Simulation summary

a single C atom inserted into amorphous W64B20N16 (ensemble average over cells, no zero-point contribution) was studied in PBEsol on rescaled r2SCAN geometries (remark: not checked against measurements; a cell of the glass isn't fully settled; the settled glass's own saddles weren't calculated, which makes the barrier unsure; an unconverged hop may be higher; for H in metallic glasses such barriers are mostly above the measured ones; a learned potential made the glass), where its permeation barrier per C atom with respect to diamond equals 2.31 eV. an extra C atom in amorphous TaC (in one cell, at the highest saddle of the easiest endless path, with nearby atoms C 1.39, Ta 2.02, Ta 2.05, Ta 2.31 Å away, without zero-point energy) was studied in r2SCAN (remark: not checked against measurements; exchange with the host's own atoms wasn't searched, and may be easier; for H in metallic glasses such barriers are mostly above the measured ones; a learned potential made the glass), where its permeation barrier per C atom with respect to diamond equals 2.83 eV and its activation energy for diffusion equals 2.91 eV. an extra O atom in amorphous Ti38B25N37 (in one cell, at the highest saddle of the easiest endless path, with nearby atoms Ti 1.82, Ti 1.85, Ti 1.91 Å away, without zero-point energy) was studied in RPBE on rescaled r2SCAN geometries (remark: not checked against measurements; for H in metallic glasses such barriers are mostly above the measured ones; a learned potential made the glass), where its permeation activation energy (per atom, referenced to gas-phase triplet O2) equals -0.58 eV. a single F atom inserted into amorphous Ta50N32O18 (in one cell, at the highest saddle of the easiest endless path, with nearby atoms O 2.14, Ta 2.20, O 2.33, O 2.34, Ta 2.35, Ta 2.41 Å away, without zero-point energy) was studied in PBEsol on rescaled r2SCAN geometries (remark: not checked against measurements; a cell of the glass isn't fully settled; the settled glass's own saddles weren't calculated, which makes the barrier unsure; for H in metallic glasses such barriers are mostly above the measured ones; a learned potential made the glass), where its activation energy Qp for permeation from gaseous F2 on a per-atom basis equals -0.53 eV. a single S atom inserted into amorphous WSi2 (one simulation cell, top saddle of the lowest-energy percolating diffusion path, with Si at 2.11 Å, Si at 2.13 Å and W at 2.31 Å, ZPE neglected) was studied in RPBE on rescaled r2SCAN geometries (remark: not checked against measurements; for H in metallic glasses such barriers are mostly above the measured ones; a learned potential made the glass), where its permeation activation energy (per atom, referenced to gas-phase triplet S2) equals 2.50 eV. Within r2SCAN, an extra O atom in amorphous W50Si20N30 (in one cell, at the highest saddle of the easiest endless path, with nearby atoms Si 1.69, Si 1.99, W 2.04, W 2.46 Å away, without zero-point energy) (remark: not checked against measurements; for H in metallic glasses such barriers are mostly above the measured ones; a learned potential made the glass) is found to have a permeation activation energy (per atom, referenced to gas-phase triplet O2) of -0.33 eV and an activation energy for diffusion of 2.61 eV.